Calculated properties

| Crystal | Case | Functional | Remark | Result |
|---|---|---|---|---|
| the reaction cyclo[C(CHCH)CCHCHCHCH]* → cyclo[C(CCH)CCHCHCHCH]* + H* on Ru(10-15) | - | rev-vdW-DF2 | not checked against measurements | reaction energy (each species adsorbed separately) -0.40 eV |
| bare Mo(110) | reaction MoCl5 → MoCl4* + Cl* at a full inhibitor layer of benzaldehyde (bound by benzaldehyde → C7H5O* + ½ H2; 2.0 per nm²), 1.54 nm² cell | optB88-vdW//r2SCAN+rVV10 | not checked against measurements; other bonds change too; the inhibitors move aside, over an unknown barrier | reaction energy (from the separated reactants to the adsorbed products) -4.72 eV |
| clean (110) surface of tungsten | reaction WCl5 → WCl4* + Cl* at a full inhibitor layer of butanethiol (bound by BuSH → C4H9* + S* + ½ H2; 2.7 per nm²), 1.48 nm² cell | optB88-vdW//r2SCAN+rVV10 | not checked against measurements; the inhibitors move aside, over an unknown barrier | reaction energy (from the separated reactants to the adsorbed products) -2.44 eV |